First-principles data

| formula | symmetry | case | method | computed band gap [eV] |
|---|---|---|---|---|
| AlCoTi | Cmcm, no. 63 | (001) slab, t_film = 8.0 Å | r2SCAN | 0.00 |
| NNi6Zn2 | - | (111)-cut slab, ≈12-Å-thick layer, indices in the ordered crystal's lattice basis | r2SCAN | 0.00 |